DFT results

DFT (r2SCAN) run on Si8Ge3C3Sn2 (Pm), at 4.5 GPa finished: atomic volume = 17.2 Å³/atom